crystal & space group & case & functional & remark & result \\
\hline
ordered In$_{0.5}$Al$_{0.5}$P & P$\bar{4}$m2 & In-site Sn & HSE06 & a lower state may be missing; a charge may not be stable; this method missed its lab check & (+1/0) donor level above the valence band 2.11 eV; (+1/0) donor level below the conduction band 0.16 eV; (0/-1) acceptor level above the valence band 2.17 eV; (0/-1) acceptor level below the conduction band 0.09 eV \\
m-HfO$_{2}$($\bar{1}$11) surface without adsorbates & - & band of the antisymmetric Mo-Cl stretch of Cl bonded to Hf and Mo (mixed with the skeletal bend at Mo bonded to four Cl and two O; one mode per cell) at the reacting site after the step MoCl5 → MoCl4* + Cl*, 1.3 nm² per periodic cell & PBEsol & the product may have lower forms & mean bond distance of the stretching bonds 2.391 Å \\
pristine W(110) slab & - & band of the bend of NH bonded to C and two W (mixed with the bend of CH bonded to two C and W; the higher in wavenumber of 2 such; 2 modes per cell) at the reacting site after the step aniline → NHPh* + H* (aniline dissociates at a bond to H), 1.1 nm² per periodic cell & PBEsol & such values missed their lab check in r2SCAN+rVV10; the product may have lower forms & intensity-weighted ⟨ν̃_harm⟩ 1163 cm-1 \\
the reaction Al(Me-amd)(CH3)2* → Al(CH3)2* + Me-amd* on Al-terminated NiAl(100) & - & Me-amd: N,N'-dimethylacetamidinate & r2SCAN+rVV10//rev-vdW-DF2 & this method puts whole depositions too far uphill & Δ$_{r}$E for separately adsorbed species 0.18 eV \\
α-cristobalite SiO2(101) with 4.9 single silanols per nm² & - & band of the O-H stretch of hydrogen-bonded OH bonded to Si (one mode per cell) at the reacting site after the step O-Mo(NMe2)3* → O-MoH(NMe2)2* + MeN=CH2 (earlier: Mo(NMe2)4 binds at O-H and loses NMe2 as HNMe2), 1.6 nm² cell & PBEsol & the product may have lower forms & mean bond distance of the stretching bonds 0.995 Å \\
one Cd atom on suspended single-layer 1H-WSe$_{2}$ with a vacancy cluster of one W plus three nearest-neighbour Se atoms, cut from the top face & - & - & RPBE on r2SCAN+rVV10 geometries & not checked against measurements; leaving the opening costs more & ΔE‡ for downward passage through the sheet, relative to the landing site on the upper face 0.45 eV; permeation barrier through the sheet from the lower side, relative to the adsorption site where the atom lands 0.27 eV \\
amorphous Ga-Zn oxide (Ga:Zn = 2:1) & - & Ga atom (bonded to 4 O; to 5 O without the defect; 1.85 Å from the defect) at an O vacancy (charge 0; the missing O was bonded to 2 Ga and 2 Zn; nearest metals Zn at 1.6 Å, Zn at 1.6 Å, Ga at 1.9 Å, Ga at 2.5 Å and Ga at 3.5 Å) & r2SCAN & not checked against measurements; a learned potential made the glass; with the core hole its sign may differ & initial-state ΔBE(Ga 1s) vs. the Ga mean in the defect-free film 0.20 eV; ΔE$_{B}$(Ga 1s, initial state) with respect to the same site in the defect-free cell 0.40 eV \\
missing O atom with F added, near the boundary of amorphous La$_{2}$O$_{3}$ on amorphous SiO$_{2}$ & - & distance from interface 1 into the amorphous La$_{2}$O$_{3}$: 1.8 Å & HSE06 & one site in one model; the glass itself may hold the carrier; a lower electronic state wasn't relaxed; includes a wider rearrangement of the stack; this method missed its lab check & E(+1/-1) − E$_{V}$, with E$_{V}$ of amorphous La$_{2}$O$_{3}$ 4.33 eV \\